Computed values

[LAK on r2SCAN geometries] glassy InGaZnO₄, O atom (bonded to 2 In, 1 Ga and 1 Zn at 1.86 to 2.40 Å), defect-free, quenched sample 5 (remark: such values missed their lab check; a learned potential made the glass; the sign means little, as η is near 1): ¹⁷O quadrupole coupling C_Q (eQV_zz/h) = -1.83 MHz